Simulation summary

[rev-vdW-DF2] CO adsorbed on Ru(0001) precovered with 3.9 N per nm², 1.02 nm² cell (remark: the search may have missed a lower arrangement of the layer): d(C_ads–Ru_surf), shortest = 1.90 angstrom, intramolecular C–O bond length of the adsorbed species = 1.15 angstrom